{"formula": "Li4CeSi2", "sg": "R-3m", "case": "temperature: 300, doping: 20", "xc": "r2SCAN meta-GGA", "two-signed thermoelectric power at room temperature [uV/K]": -352}
{"formula": "AgBiTe2", "sg": "R-3m", "case": "temperature: 300, doping: 20", "xc": "r2SCAN meta-GGA", "two-signed thermoelectric power at room temperature [uV/K]": 0}